Simulation summary

alpha-Al2O3 in R-3c, C on O's site; HSE; distance between C and its nearest neighbor O in the +6 charge state: 1.16 Å; Δr(C) from the lattice site, q = +6: 2.13 Å; distance between C and its nearest neighbor O in the +5 charge state: 1.24 Å; Δr(C) from the lattice site, q = +5: 1.68 Å